At the RPBE level, the monoclinic IrTe₂(010) surface [C2/m] (8.0 Å film) (remark: doubtful: it includes the strain energy of another functional's geometry) shows a γ_surf of 0.74 J/m^2.
At the r2SCAN level, the rhombohedral AgClLi₃P(112̄0) surface [R3m] (14.2 Å film) (remark: doubtful: it includes the strain energy of another functional's geometry) shows a γ_surf of -0.58 J/m^2.
At the vdW-DF-cx level, the rutile-type IrO₂(100) surface (4.5 Å film) (remark: doubtful: it includes the strain energy of another functional's geometry) shows a γ_surf of 2.25 J/m^2.
According to PBE, the monoclinic HfO₄W(001) surface [P2₁] (10.3 Å film) (remark: doubtful: it includes the strain energy of another functional's geometry) has a γ_surf of 2.04 J/m^2.